Calculated properties

hexagonal SbVSe$_4$ (space group P$\bar{6}$m2, hexagonal), ε_[11$\bar{2}$0] = -0.5%, uniaxial
functional: PBE+D3(BJ)
mean transverse strain: 0.135 %